Computed values

r2SCAN meta-GGA run on V3PdC (C2/m) finished: Fermi-level density of states = 0.76 per eV per atom
r²SCAN+rVV10 run on C14H18F6N2O2 (P-1) finished: elastic stiffness C45 = 2.6 GPa, elastic stiffness C46 = -2.8 GPa, elastic stiffness C56 = -4.5 GPa